Calculated properties

1. As dangling bond (backed by two Ga and one In) with O in place of the As near the interface of Al2O3 on In0.5Ga0.5As(110), In$_{0.5}$Ga$_{0.5}$As side of interface 2, the lower (110) face of In$_{0.5}$Ga$_{0.5}$As against Al$_2$O$_3$, 1.0 Å in: hybrid DFT (HSE06) (remark: one site in one model; shallow levels aren't counted; the defect moves or rebonds away from this site; a nearby site is lower; a lower state of another sort isn't counted; includes a wider rearrangement of the stack) most stable defect charge state with the Fermi energy at the valence-band maximum of In$_{0.5}$Ga$_{0.5}$As 0.00 e, lowest-energy charge state with the Fermi level at the In$_{0.5}$Ga$_{0.5}$As CBM -2 e